Calculated properties

crystal & symmetry & case & expt. & method & remark & calculated band gap [eV] \\
\hline
MoSeTe & Cm & two-dimensional structure, 1 layer & - & PBE+D3(BJ) & - & 1.36 \\
Mg$_{3}$H$_{2}$Cl$_{4}$ & I4/mmm & - & - & GGA-PBE & - & 3.80 \\
SiO2 & Pna21 & - & SiO2 (phase not stated): band gap = 9.0 eV (indirect) & GGA-PBEsol & - & 5.59 \\
Sc$_{2}$Sb$_{2}$S$_{3}$Te$_{3}$ & Cm & two-dimensional structure, 2 layers & - & PBE+D3(BJ) & - & 0.72 \\
AlRu$_{2}$Ta & P4/mmm & (110) facet, 8.7 Å film & - & DFT-LDA & - & 0.00 \\
InP & - & film, in (110) orientation,, about 8 Å thick, with N for the outermost P & - & HSE06@PBE & doubtful: the k-points may have missed a band edge, or a crossing of bands & 0.35 \\
Si$_{6}$GeC$_{5}$ & C2 & - & - & GFN1-xTB (tight binding) & doubtful: it relaxed to a cell whose proportions differ from the given one's by over 8% & 0.00 \\
Rb2Mg8YLuSb8 & C2/m & - & - & GGA-PBE & - & 0.28 \\